amorphous Sn<sub>0.63</sub>Ga<sub>0.32</sub>Zn<sub>0.05</sub>O<sub>1.79</sub> | r2SCAN+rVV10 (remark: a learned potential made the glass; this method failed its lab check; its conductivities tend to be low) | κ<sub>AF</sub>(100 K) 0.448 W/(m K) | κ<sub>AF</sub>(150 K) 0.606 W/(m K) | κ<sub>AF</sub>(200 K) 0.716 W/(m K) | κ<sub>AF</sub>(250 K) 0.793 W/(m K) | κ<sub>AF</sub>(400 K) 0.915 W/(m K) | κ<sub>AF</sub>(500 K) 0.952 W/(m K)
amorphous Sn<sub>0.5</sub>In<sub>0.3</sub>Ge<sub>0.2</sub>O<sub>1.85</sub> | r2SCAN+rVV10 (remark: a learned potential made the glass; this method failed its lab check; its conductivities tend to be low) | κ<sub>AF</sub>(100 K) 0.409 W/(m K) | κ<sub>AF</sub>(150 K) 0.541 W/(m K) | κ<sub>AF</sub>(200 K) 0.633 W/(m K) | κ<sub>AF</sub>(250 K) 0.698 W/(m K) | κ<sub>AF</sub>(400 K) 0.800 W/(m K) | κ<sub>AF</sub>(500 K) 0.832 W/(m K)
amorphous S<sub>0.85</sub>Sn<sub>0.1</sub>Si<sub>0.05</sub> | r2SCAN+rVV10 (remark: a learned potential made the glass; this method failed its lab check; its conductivities tend to be low) | κ<sub>AF</sub>(600 K) 0.171 W/(m K)
amorphous Al79Si16Ti5 oxide | r2SCAN+rVV10 (remark: a learned potential made the glass; this method failed its lab check; its conductivities tend to be low) | κ<sub>AF</sub>(600 K) 1.68 W/(m K)